Simulation summary

Q: What does GGA-PBEsol give for Ti<sub>2</sub>CuPd<sub>5</sub> in #139?
A: The density of states within about 0.4 eV of the Fermi level is 1.110 states/eV per atom, the spin polarisation near the Fermi level is 25.54 %, the shear modulus (Hill average) is 79.08 GPa, the Young's modulus (Hill average) is 209.2 GPa, the highest zone-centre vibration of the computed cell is 251.5 cm⁻¹ and the largest spin moment on one atom is 0.362 μB.

Q: What does GGA-PBEsol give for FePt<sub>2</sub>Ni<sub>2</sub> in #12?
A: The density of states within about 0.4 eV of the Fermi level is 1.215 states/eV per atom, the spin polarisation near the Fermi level is -39.75 % and the largest spin moment on one atom is 2.752 μB.

Task: estimate the r2SCAN+rVV10 result for MgZrRh in #129.
Answer: density of states within about 0.4 eV of the Fermi level 0.565 states/eV per atom

Task: estimate the r2SCAN+SOC result for Ca<sub>3</sub>Hf<sub>3</sub>Sb<sub>2</sub>P<sub>4</sub> in #2.
Answer: density of states within about 0.4 eV of the Fermi level 0.163 states/eV per atom

Q: What does SG4 give for Sr<sub>2</sub>IrPtGe<sub>6</sub> in #38?
A: The density of states within about 0.4 eV of the Fermi level is 0.309 states/eV per atom and the energy of mixing from SrIrGe3 and SrPtGe3 in the I4mm structure is -5.792 meV/atom.

Q: What does PBEsol+SOC give for ScCoFeGe2 in F222?
A: The density of states within about 0.4 eV of the Fermi level is 0.768 states/eV per atom.

Task: estimate the LDA result for ScCu<sub>2</sub>Si<sub>2</sub> in #69.
Answer: density of states within about 0.4 eV of the Fermi level 0.254 states/eV per atom

Task: estimate the MS-PBEl result for MoSi5C6 in P3m1.
Answer: density of states within about 0.4 eV of the Fermi level 0.179 states/eV per atom